Crystal & Symmetry & System & Theory & Remark & Result \\
\hline
CoRhMoW & Pmmm & P = 7.5 GPa & PW91 & - & near-Fermi-level density of states (DOS, window half-width ≈ 0.2 eV) 0.553 states/eV per atom; avg. Fermi velocity v$_F$ 5.955 10⁵ m/s \\
NbPF & Cmmm & under uniaxial strain of -1.2% in the [010] direction & DFT (PBEsol) & - & near-Fermi-level density of states (DOS, window half-width ≈ 0.2 eV) 0.461 states/eV per atom; uniaxial stress (tension positive) -4.122 GPa \\
fluorite-type CoSi$_2$ & Fm$\bar{3}$m & biaxial ε$_∥$ = -1.5%, (110) plane & DFT (PBE) & - & near-Fermi-level density of states (DOS, window half-width ≈ 0.2 eV) 0.335 states/eV per atom; avg. Fermi velocity v$_F$ 7.495 10⁵ m/s \\
NbWSe4 & P-6m2 & - & GFN1-xTB (tight binding) & - & near-Fermi-level density of states (DOS, window half-width ≈ 0.2 eV) 0.778 states/eV per atom \\
WTe2 & - & sheet, on the lattice of SnTe2 & AM05 & doubtful: the average over energy may be far from the value at the Fermi level itself, and can even change the other way & near-Fermi-level density of states (DOS, window half-width ≈ 0.2 eV) 0.749 states/eV per atom \\
HgPbTe$_2$ & R$\bar{3}$m & P = 2 GPa & DFT (PBEsol) & - & near-Fermi-level density of states (DOS, window half-width ≈ 0.2 eV) 0.347 states/eV per atom; avg. Fermi velocity v$_F$ 7.558 10⁵ m/s \\
In$_3$Mg$_2$As$_3$ & P4mm & - & DFT (PBEsol) & doubtful & near-Fermi-level density of states (DOS, window half-width ≈ 0.2 eV) 0.368 states/eV per atom \\
InAs & C2/m & on the lattice of InSb & DFT (PBE) & - & near-Fermi-level density of states (DOS, window half-width ≈ 0.2 eV) 0.681 states/eV per atom; avg. Fermi velocity v$_F$ 7.978 10⁵ m/s \\
CaF2-type NiSi$_2$ & - & - & DFT (LDA) & - & near-Fermi-level density of states (DOS, window half-width ≈ 0.2 eV) 0.293 states/eV per atom; avg. Fermi velocity v$_F$ 6.701 10⁵ m/s \\
VSnSe4 & - & sheet, -1% uniaxial strain in its plane, at right angles to a shortest lattice vector & DFT (PBEsol) & - & near-Fermi-level density of states (DOS, window half-width ≈ 0.2 eV) 0.483 states/eV per atom; strain energy per atom 0.921 meV/atom; σ$_{2D}$ (uniaxial, tensile positive) -0.671 N/m \\
Ni2SSe & P-6m2 & - & DFT (PBE) & - & near-Fermi-level density of states (DOS, window half-width ≈ 0.2 eV) 0.664 states/eV per atom; polycrystalline shear modulus in the Voigt-Reuss-Hill approximation 13.09 GPa; Young's modulus E in the Hill approximation 37.95 GPa; second-order elastic constant C$_{11}$ 163.4 GPa; second-order elastic constant C$_{12}$ 120.2 GPa; second-order elastic constant C$_{13}$ 95.96 GPa \\
AuScSi & P$\bar{6}$m2 & biaxial ε$_∥$ = -1.5%, (0001) plane & SCAN & doubtful: the average over energy may be far from the value at the Fermi level itself, and can even change the other way & near-Fermi-level density of states (DOS, window half-width ≈ 0.2 eV) 0.251 states/eV per atom \\
W$_3$NbTa$_2$ & Cmmm & biaxial ε$_∥$ = -2%, (001) plane & DFT (r2SCAN) & - & near-Fermi-level density of states (DOS, window half-width ≈ 0.2 eV) 0.696 states/eV per atom; strain energy per atom 12.50 meV/atom; mean in-plane stress (negative in compression) -6.278 GPa \\
PdPtSi$_2$ & Pmc2$_1$ & - & DFT (PBEsol) & - & near-Fermi-level density of states (DOS, window half-width ≈ 0.2 eV) 0.255 states/eV per atom \\
SnSeTe & P3m1 & keeping the ZrSeTe lattice & DFT (LDA) & - & near-Fermi-level density of states (DOS, window half-width ≈ 0.2 eV) 0.452 states/eV per atom; avg. Fermi velocity v$_F$ 6.223 10⁵ m/s \\
Sn$_2$AuPd & P$\bar{3}$m1 & under uniaxial strain of +2% in the [0001] direction, other dimensions fixed & LAK & - & near-Fermi-level density of states (DOS, window half-width ≈ 0.2 eV) 0.349 states/eV per atom; avg. Fermi velocity v$_F$ 9.704 10⁵ m/s; strain energy per atom 3.669 meV/atom; uniaxial stress (tension positive) 2.245 GPa \\